Simulation summary

Task: estimate the rev-vdW-DF2 on r2SCAN+rVV10 geometries result for one H2 molecule in amorphous Si2N2O (remark: not checked against measurements; a learned potential made the glass).
Answer: binding energy at the deepest site in the host (free gas as zero, negative if bound, median across 5 cells) -0.05 eV

Q: What does optB88-vdW//rev-vdW-DF2 give for atomic H adsorbed on Ru(0001) precovered with 1.3 chd per nm² (1.59 nm² cell, chd: 1,3-cyclohexadiene) (remark: the same calculation in rev-vdW-DF2 missed its lab check on clean surfaces; the search may have missed a lower arrangement of the layer)?
A: The formation energy relative to H₂(g) is -0.52 eV.

Task: estimate the optB88-vdW//r2SCAN+rVV10 result for the reaction Hf(NMe2)4 → Hf(NMe2)3* + NMe2* (Hf(NMe2)4 = tetrakis(dimethylamido)hafnium) at a full inhibitor layer of diethyl sulfide (bound by Et2S → C2H5S* + C2H5*; 2.7 per nm²) on bare W(110) slab (cell footprint 1.48 nm²) (remark: not checked against measurements; the inhibitors move aside, over an unknown barrier).
Answer: transition-state energy referenced to the reactants at infinite separation 1.63 eV, ΔE‡ (from the adsorbed state) 2.56 eV, inhibitor-induced shift in transition-state energy (inhibited minus uninhibited surface, each at its best site) 4.59 eV and E(adsorbed products) − E(separated reactants) 1.06 eV

Q: What does r2SCAN+rVV10//rev-vdW-DF2 give for the reaction CHOH* → CH* + OH* on Co/Si-terminated CoSi(100) (remark: not checked against measurements; the energy of spin polarization is rev-vdW-DF2's; the slab's lower magnetic state isn't used)?
A: The reaction energy relative to isolated adsorbed species, without coadsorbate interactions is -1.19 eV.

Task: estimate the PBE0-D3(BJ)/SMD//B3LYP-D4 result for the reaction SiF₂(SiH₃)₂ + H₂O₂ → SiF₂(SiH₃)(OSiH₃) + H₂O in aqueous solution (1 M in pure H2O, no dissociation, no explicit solvent waters) (remark: checked against only a few measurements).
Answer: G(products) − G(reactants) at 25 °C -523.6 kJ mol⁻¹

Task: estimate the rev-vdW-DF2//r2SCAN+rVV10 result for the etch step *Ti + *OH + HBr(g) → *Ti-Br + H2O(g) (HBr turning OH into H2O) on hydroxylated anatase TiO₂(001) bearing 4.7 terminal OH groups per nm² (simulation cell with a 1.28 nm² cross-section parallel to the surface) (remark: not checked against measurements; a barrierless path may exist; a higher saddle may lie on the way; the saddle covers only a later part of the step; the saddle covers only part of the step).
Answer: E_a,rev (from the adsorbed products) 0.33 eV

Q: What does transition-state theory on optB88-vdW//r2SCAN+rVV10 give for the reaction Ru(tmm)(CO)3 → Ru(tmm)(CO)2* + CO (Ru(tmm)(CO)3 = tricarbonyl(trimethylenemethane)ruthenium) at a full inhibitor layer of (dimethylamino)trimethylsilane (bound by SiMe3(NMe2) + H* → SiC3H9* + C2H7N; 2.8 per nm²) on Cu₂O(100) with 5.6×10¹⁴ cm⁻² bridging OH (copper native oxide model) (supercell area 1.43 nm², p_gas = 10 Pa) (remark: not checked against measurements; from a constrained structure, not a true saddle; with estimated vibrations)?
A: The base-10 logarithm of the unimolecular rate constant from the adsorbed state in s⁻¹ at 250 °C is -24.8.

Task: estimate the harmonic transition-state theory on RPBE//rev-vdW-DF2 result for the reaction Ir(acac)* + H* → Ir* + Hacac* on Al/Ir-terminated IrAl(110) (Hacac: acetylacetone (enol), acac: acetylacetonate).
Answer: common logarithm of the rate constant of the forward reaction in s⁻¹ per site, at 200 °C and unit coverages -3.4, common logarithm of the rate constant of the forward reaction in s⁻¹ per site, at 300 °C and unit coverages -0.5, common logarithm of the rate constant of the forward reaction in s⁻¹ per site, at 400 °C and unit coverages 1.5 and log₁₀(k_−1/s⁻¹), reverse step, per site with θ = 1 for each reacting adsorbate, T = 300 °C 6.3

Task: estimate the HSE06 ΔSCF result for a Si atom (bonded to 1 F at 1.58 Å and 3 O at 1.60 to 1.62 Å; bonded to the added F; 3.6 Å into the amorphous SiO2 from the interface) at a Si dangling bond (backed by three O) with added F (charge 0; 3.9 Å into the amorphous SiO2 from the interface) in a stack of SiO2 on Si(001) (model 3) (remark: atoms' shifts narrowly missed their lab check; one small model of the interface; the frozen core made Si's shifts 12% too large in test molecules; includes this model's interface dipole).
Answer: BE(Si 2p) − mean BE(Si 2p inside defect-free Si) 4.54 eV

Q: What does r2SCAN+rVV10 give for rock salt Al0.75Sc0.25N with Zn on 8.33% of the cation sites and Si on 8.33% of the cation sites (stress-free, one quasi-random Al28Sc12Si4Zn4N48 cell)?
A: The Bader charge of Al (average) is 2.53 e, the Bader charge of Sc (average) is 1.89 e, the Bader charge of Zn (average) is 1.15 e, the Bader charge of Si (average) is 3.08 e and the Bader charge of N (average) is -2.30 e.

Task: estimate the r2SCAN-D4//ωB97X-D3(BJ) result for the gas-phase DI channel e⁻ + IrO₂Cl₂ → 2e⁻ + IrO₂Cl⁺ + Cl (remark: not checked against measurements).
Answer: reaction threshold energy from thermochemistry at 0 K 11.77 eV

Task: estimate the r2SCAN+rVV10 result for a gain peak (mostly the antisymmetric C-H stretch of CH3 bonded to C) in the infrared difference spectrum (after less before, reacting groups only, field normal to the surface, 20 cm-1 line width) of the step Si-H* + Hf(NEtMe)4 → Si-NEtMe* + HfH(NEtMe)3 on H-passivated Si(100)-2×1 surface made up of H–Si–Si–H dimers (cell covering 1.2 square nanometres) (remark: the product may have lower forms).
Answer: harmonic vibrational wavenumber ν̃ 3096 cm⁻¹